Crystal  Space group  Case  Functional  Remark  Result
K2CdCr2O8·2H2O  P-1  electrons  r2SCAN+SOC  -  300 K Seebeck coefficient when doped to 1e+18 carriers per cubic centimeter -710 uV/K; 300 K Seebeck coefficient when doped to 1e+19 carriers per cubic centimeter -511 uV/K; 300 K Seebeck coefficient when doped to 1e+20 carriers per cubic centimeter -314 uV/K; 300 K Seebeck coefficient when doped to 1e+21 carriers per cubic centimeter -124 uV/K
Ho3GaS6  Cmc21  -  r²SCAN  -  elastic stiffness constant C$_{44}$ 26.4 GPa; elastic stiffness constant C$_{55}$ 28.7 GPa; elastic stiffness constant C$_{66}$ 26.1 GPa
triclinic LiH$_{4}$IO$_{6}$·H$_{2}$O  P$\bar{1}$  electrons in the conduction band  r2SCAN+SOC  -  900 K Seebeck coefficient when doped to 1e+18 carriers per cubic centimeter -612 uV/K; 900 K Seebeck coefficient when doped to 1e+19 carriers per cubic centimeter -414 uV/K; 900 K Seebeck coefficient when doped to 1e+20 carriers per cubic centimeter -223 uV/K; 900 K Seebeck coefficient when doped to 1e+21 carriers per cubic centimeter -67 uV/K
monoclinic Re4 Si7  Cm  electrons in the conduction band  HSE06+SOC  -  600 K Seebeck coefficient when doped to 1e+18 carriers per cubic centimeter -28 uV/K; 600 K Seebeck coefficient when doped to 1e+19 carriers per cubic centimeter -286 uV/K; 600 K Seebeck coefficient when doped to 1e+20 carriers per cubic centimeter -184 uV/K; 600 K Seebeck coefficient when doped to 1e+21 carriers per cubic centimeter -57 uV/K
orthorhombic S2 Sc2 Te1  Immm  electrons in the conduction band  r2SCAN+SOC  The undoped crystal's own electrons and holes change the coefficient by 10 μV/K or more up to 10¹⁸ per cm³ at 900 K, and the second set's often at heavier doping and lower temperature too. Those values hang on the gap, and on giving electrons and holes the same relaxation time. r2SCAN usually makes a gap too narrow. HSE06 gives these bands a gap of 1.43 eV  900 K Seebeck coefficient when doped to 1e+18 carriers per cubic centimeter -598 uV/K; 900 K Seebeck coefficient when doped to 1e+19 carriers per cubic centimeter -484 uV/K; 900 K Seebeck coefficient when doped to 1e+20 carriers per cubic centimeter -293 uV/K; 900 K Seebeck coefficient when doped to 1e+21 carriers per cubic centimeter -135 uV/K
monoclinic Al2 Ge1 O6 Sr1  C2/c  -  r²SCAN  -  root mean square displacement (RMSD) of Ge along the crystallographic a axis at 298 K 0.091 Å; rms displacement u$_{rms}$ of Ge along [010] at T = 298 K 0.083 Å; rms displacement of Ge along c at 298 K 0.077 Å; root mean square displacement (RMSD) of O along the crystallographic a axis at 298 K 0.107 Å; rms displacement u$_{rms}$ of O along [010] at T = 298 K 0.113 Å; rms displacement of O along c at 298 K 0.094 Å
kiddcreekite (Cu$_{6}$SnWS$_{8}$)  -  at a temperature of 600 K  r²SCAN  -  phonon frequency below which 50% of the heat is carried for a grain size of 100 nm 38 cm^-1; phonon frequency below which 90% of the heat is carried for a grain size of 100 nm 75 cm^-1
CaPt3P  P4/nmm  -  r²SCAN  -  Drude plasma frequency 3.7 eV; Fermi velocity v$_{F}$ (rms) 0.47 ×10⁶ m/s; Fermi-level density of states g(E$_{F}$) summed over spin 0.43 per eV per atom; electron–phonon coupling constant λ 1.15; λ$_{tr}$ 0.94; phonon energy at which the cumulative transport electron-phonon coupling reaches half its total 7.9 meV